Simulation summary

PBE gives the Zr3Te2S (10-10) surface (#155) (7.4 Å thin film) an average distance from each atom to its closest neighbor of 2.694 Å, a film thickness (nucleus to nucleus) of 6.508 Å and a smallest interatomic separation of 2.519 Å. PBEsol gives the ilmenite sodium niobate (10-11) surface (17.7 Å thin film) an average distance from each atom to its closest neighbor of 1.970 Å, a film thickness (nucleus to nucleus) of 17.26 Å and a smallest interatomic separation of 1.769 Å. PBEsol gives the (110) surface of PdNiGeSi (Pmm2) (7.0 Å film) an average distance from each atom to its closest neighbor of 2.411 Å, a film thickness (nucleus to nucleus) of 4.746 Å and a smallest interatomic separation of 2.355 Å. PBEsol predicts that the tantalum hemicarbide (001) surface (#60) (8.1 Å thin film) has an average distance from each atom to its closest neighbor of 2.114 Å, a film thickness (nucleus to nucleus) of 6.633 Å and a smallest interatomic separation of 2.076 Å. PBEsol predicts that the (100) surface of YRu2P2 (I4/mmm) (8.0 Å film) has an average distance from each atom to its closest neighbor of 2.419 Å, a film thickness (nucleus to nucleus) of 6.156 Å and a smallest interatomic separation of 2.257 Å. PBEsol predicts that an isolated sheet of Zr2Te3Se has an average distance from each atom to its closest neighbor of 2.772 Å, a geometric thickness (center to center of the outermost atoms) of 3.671 Å, a unit-cell parameter a of 3.836 Å, a cell length b of 6.686 Å, an average distance between Se and its 3 nearest neighbours of 2.658 Å and an average distance between Te and its 3 nearest neighbours of 2.889 Å. PBEsol gives the MoNbAs2 (10-10) surface (#164) (11.5 Å thin film) an average distance from each atom to its closest neighbor of 2.511 Å, a film thickness (nucleus to nucleus) of 10.73 Å and a smallest interatomic separation of 2.411 Å. PBE predicts that the NiCuAl (11-20) surface (#156) (6.7 Å thin film) has an average distance from each atom to its closest neighbor of 2.421 Å, a film thickness (nucleus to nucleus) of 5.762 Å and a smallest interatomic separation of 2.333 Å.